crystal  symmetry  system  expt.  functional  net magnetic moment [μB/atom]
CoPt  P63/mmc  spins alternating (0001) planes  CoPt (tetragonal, P4/mmm): saturation moment per atom 1.18 μB (low temperature)  DFT (PBEsol)  0.00
CuH₄VO₄  No. 2  -  -  LDA+U  0.20
GdLaPd₄  No. 216  (001)-plane biaxial strain: +1%  -  DFT (PBEsol)  1.17
HfTa₂TiO₈  No. 6  external pressure of 8 GPa  -  AM05  0.06